crystal  symmetry  functional  remark  energy relative to the composition-weighted average of Mg4STe3 and Hg4STe3 in their R3m forms [meV per atom]
Mg7HgS2Te6  Pm, No. 6  DFT (LDA)  doubtful: it includes the strain energy of another functional's geometry  -8.955